Calculated properties

Task: estimate the DFT (r2SCAN) result for Ca3MgCu3 in Cmcm.
Answer: elastic constant (C44) 17.4 GPa, elastic constant (C55) 22.3 GPa and elastic constant (C66) 26.2 GPa